Within ωB97M-V//ωB97X-D3(BJ), gaseous TiCp (name: (cyclopentadienyl)titanium) (remark: a ground state's spin is unsure) is found to have a ground state multiplicity M of 4.